According to r²SCAN, strontium magnesium platinum phosphide (Sr₂MgPt₇P₃) in No. 119 has a compression modulus of 149 GPa.
At the r²SCAN level, Ca2GeO4 in Pnma shows a compression modulus of 93 GPa.
According to r2SCAN+rVV10, the Ca-Ni-Zn compound CaNi₄Zn in No. 187 has a compression modulus of 130 GPa.
At the r²SCAN level, barium thulium oxide (BaTm₂O₄) in No. 63 shows a compression modulus of 133 GPa.
According to r²SCAN, hafnium tantalum silicide (HfTa₁₁Si₂₄) in No. 5 has a compression modulus of 191 GPa.
At the r²SCAN level, monoclinic scandium oxide shows a compression modulus of 190 GPa. When Sc2O3 (Ia-3) is measured, the bulk modulus is 154 GPa.
At the r²SCAN level, indium iridium oxide (In₆IrO₁₂) in No. 148 shows a compression modulus of 170 GPa.
At the r²SCAN level, copper zinc gallium selenide (CuZnGaSe₃) in No. 21 shows a compression modulus of 68 GPa.